When the neutral oxygen vacancy (next to 1 Ge, 1 Hf and 1 Si) in HfGe<sub>2</sub>SiO<sub>8</sub> in P2, No. 3 (cell size N<sub>atoms</sub> = 24) is calculated with PBE, the average displacement of first-nearest-neighbor atoms away from the defect site is -0.076 angstrom and the maximum host-atom displacement is 0.213 angstrom.

We ran PBEsol on Bi substituting for Ge (site 3 of 6) in SiGe in Cm (1 in 18) (remark: doubtful) and found that its substitution energy is 1.13 eV.

We ran PBE on Si substituting for Sb in pyrite-type PtSb2 in Pa-3 (1 in 32) and found that its DOS within ~0.4 eV of E<sub>F</sub> is 0.214 states/eV per atom.

When neutral antisite copper on the antimony sublattice (4-fold site) in SrCu<sub>2</sub>Sb<sub>2</sub> in P4/nmm, No. 129 (pure-element reservoirs, 30-atom supercell) is calculated with PBEsol, the E<sub>f</sub> is 0.71 eV.